zinc-blende GaN in #216, (110)-oriented surface, film thickness 11.3 Å by DFT (PBE) => surface energy 1.7 J/m²